Calculated properties

With PET-OMat-S (machine-learned potential), we obtain for Ga3 P1 Sb2 [P3m1, No. 156] a softest optical mode frequency at q = 0 (negative if unstable) of 38.29 cm^-1.

Experiment gives unstrained BN (hexagonal, P63/mmc) a band gap of 5.9 eV. Calculations on hexagonal BN (uniaxial strain ε = +2.4% along [11̄00]) with GW (G0W0 from HSE06) yield a calculated band gap of 6.22 eV.

With BEEF-vdW, we obtain for Co1 Ga1 Hf1 Ni1 [Imm2, No. 44] a calculated band gap of 0.00 eV.

With SCAN+rVV10, we obtain for Cl1 I1 Sr1 [P4/nmm, No. 129] an enthalpy of formation of -2.56 eV/atom.

With PBEsol, we obtain for Cd2 Mg2 S1 Se3 [P3m1, No. 156] a calculated band gap of 1.23 eV.

Calculations on C1 N3 Nb1 W3 [P6̄m2, No. 187] with SCAN yield a density of electronic states g(E) within roughly 0.2 eV on either side of the Fermi level of 0.328 states/eV per atom.

Calculations on Bi3O4I [P4/mmm] with PBEsol (remark: without LO-TO splitting) yield a maximum zone-center phonon frequency (no LO-TO splitting) of 479 cm^-1.

Calculations on Ca6PtAg [Amm2] with LDA yield a volume per atom of 29.0 Å³ per atom.

With PBEsol, we obtain for KMg2Cd2P3 [R-3m] a stiffness matrix element C13 of 16.33 GPa, a stiffness matrix element C33 of 60.95 GPa, a stiffness matrix element C44 of 23.08 GPa, a Poisson's ratio νH in the Hill approximation of 0.233, a polycrystalline longitudinal sound velocity of 4.741 km s⁻¹ and an aggregate shear-wave velocity VS of 2.799 km s⁻¹.

With revPBE0, we obtain for Lu2 Se7 Zr2 [Fd3̄m, No. 227] a calculated lowest direct bandgap of 1.530 eV.

With r2SCAN, we obtain for Au1 K1 S1 [Pnma, No. 62] a density ρ of 4.784 g/cc, a ⟨dNN⟩ of 2.601 Å, a cell length a of 10.42 Å, a b-axis lattice constant of 6.059 Å, a lattice parameter c of 5.895 Å and a mean Au-site bond distance (CN = 2) of 2.329 Å.

Calculations on As2 Ba3 Bi1 [P6̄2m, No. 189] with r2SCAN+D3(BJ) yield an average electron effective mass of 0.31 m0.